Simulation summary

Cs2PbF6 (P-3m1) / r²SCAN / E_form -2.66 eV/atom
Ca3LaMn4O12 (Pm) / r²SCAN+U / E_form -2.67 eV/atom
CuGeO3 (Pbam) / r²SCAN+U / E_form -1.46 eV/atom
Co8In (I4/mmm) / r²SCAN / E_form 0.10 eV/atom
KMoOCl4 (P2_1/c) / r²SCAN+U+rVV10 / E_form -1.59 eV/atom
CaCoSi4O10 (Ccce) / r²SCAN+U / E_form -2.94 eV/atom
Ti3Ga2N (P4_132) / r²SCAN / E_form -1.01 eV/atom
Rb3Ac2PaS6 (C2/m) / r²SCAN+rVV10 / E_form -2.00 eV/atom
Sr2MnRh3Sb4 (P-4m2) / r²SCAN / E_form -0.73 eV/atom
LaHfTiIr2 (I-4m2) / r²SCAN / E_form -0.87 eV/atom
CoNi6Al (P4/mmm) / r²SCAN / E_form -0.20 eV/atom
Cs3MgMn2Cl9 (R3m) / r²SCAN+U+rVV10 / E_form -2.08 eV/atom
MoFe14Si (Cmmm) / r²SCAN / E_form -0.01 eV/atom
Zr2FeSi2 (Immm) / r²SCAN / E_form -0.79 eV/atom
ScRhGe (P4/nmm) / r²SCAN / E_form -0.95 eV/atom
TiIr5Ga4 (P4/mmm) / r²SCAN / E_form -0.54 eV/atom